Computed values

formula & symmetry & theory & remark & N(E) within ~0.2 eV of E$_{F}$ [states/eV per atom] \\
\hline
TiSnS$_{4}$ & C2/m & LAK & doubtful & 0.059 \\
VMo$_{3}$P$_{4}$ & Pmm2 & LAK & - & 0.515 \\